DFT results

| crystal | space group | theory | remark | result |
|---|---|---|---|---|
| Ni-In-Sn compound Ni₄In₅Sn₃ | P4̄3m | DFT-LDA | doubtful: the k-mesh, or the interpolation on it, may be too coarse | density of states within about 0.4 eV of the Fermi energy 0.436 states/eV per atom |
| Mn-Fe-Pb compound Mn₂FePb | P4/mmm | WC | - | density of states within about 0.4 eV of the Fermi energy 0.919 states/eV per atom; spin polarisation near the Fermi level -20.21 %; largest local spin magnetic moment μ_spin 2.748 μ_B |
| AgAuBaGeSn | C2 | HSE | - | density of states within about 0.4 eV of the Fermi energy 0.331 states/eV per atom; ω_max(Γ) of the simulation cell 174.2 cm-1 |
| Ba2Rh2Si3Ge3 | C2 | GGA-PBEsol | - | density of states within about 0.4 eV of the Fermi energy 0.416 states/eV per atom; Hill-averaged shear modulus G_H 47.78 GPa; VRH-averaged elastic modulus E 122.6 GPa; ω_max(Γ) of the simulation cell 346.4 cm-1; ΔH_mix relative to BaRhGe₃ (I4mm) and BaRhSi₃ (I4mm) -3.525 meV/atom; Poisson's ratio (Voigt–Reuss–Hill average) 0.283 |
| indium phosphide InP | P6₃/mmc | SCAN | - | density of states within about 0.4 eV of the Fermi energy 0.330 states/eV per atom |
| Cd₂GeSiSr | Fmm2 | r2SCAN+SOC | - | density of states within about 0.4 eV of the Fermi energy 0.274 states/eV per atom |
| titanium molybdenum nitride TiMoN₂ | P312 | DFT-LDA | - | density of states within about 0.4 eV of the Fermi energy 0.348 states/eV per atom |
| barium calcium gallium oxide BaCa₅Ga₂O₂ | I4/mmm | GGA-PBEsol | - | density of states within about 0.4 eV of the Fermi energy 0.465 states/eV per atom; Hill-averaged shear modulus G_H 33.06 GPa; VRH-averaged elastic modulus E 81.23 GPa; ω_max(Γ) of the simulation cell 341.6 cm-1; Poisson's ratio (Voigt–Reuss–Hill average) 0.229; polycrystalline longitudinal sound velocity 5.016 km/s |